First-principles data

* LaTmO3 [Pnma], O vacancy, site 4c at 0.45 0.25 0.62, in the growth that favours it most: r2SCAN with HSE06 band edges (remark: further charges may be stable) E_form (E_F at midgap) -0.18 eV
* FeZn13 [C2/m], (100) surface, ending in Zn over 2 Zn: r²SCAN work function Φ 4.39 eV
* CaPbO3 [Pnma], (010) surface, ending in O over Pb, from the bulk band edges: HSE electron affinity χ 4.99 eV
* perovskite YFeO3, (001) face, terminated by 2 O over O, from the bulk band edges: r2SCAN+U ionization potential 5.90 eV
* fluorite-type PtSn2 [Fm-3m], (110) surface, ending in half a plane of PtSn2 over PtSn2: r²SCAN Pt surface-atom displacement along the outward normal, referenced to the slab center -0.37 angstrom, Sn surface-atom displacement along the outward normal, referenced to the slab center -0.12 angstrom
* MgCuAs [P4/nmm], C on As's site: HSE acceptor ionization energy (0/−) 0.00 eV, (0/−) CTL below the CBM 0.23 eV
* InGa3O6 [P-1], In vacancy, in the growth that favours it most: r2SCAN with HSE06 band edges E_form (E_F at midgap) 5.86 eV
* InAl4Sb5 [No. 44], Co_In defect: r2SCAN+rVV10 with HSE06 band edges acceptor ionization energy (0/−) 0.03 eV, (0/−) CTL below the CBM 1.57 eV, (−/2−) CTL above the VBM 1.35 eV, (−/2−) CTL below the CBM 0.25 eV
* BaNiF4 [No. 36], (100) face, terminated by BaNiF4 over BaNiF4: r2SCAN+U onset of empty surface states below the bulk CB edge 0.61 eV, direction-averaged surface stress (tensile positive) 0.9 N/m
* bismite (Bi2O3), (010) face, terminated by O over Bi: r²SCAN γ_surf 0.29 J m⁻²
* B4 ZnO, Al_Zn-S_O: r²SCAN binding energy E_b for Al_Zn^{+} + S_O^{0} -> (Al_Zn-S_O)^{+} (positive means attraction) -0.54 eV
* MgZr2C [No. 194], (10-10) face, terminated by Mg (out of MgZr2) over 2 Zr (out of MgZr2) and 2 C: r²SCAN work function Φ 3.64 eV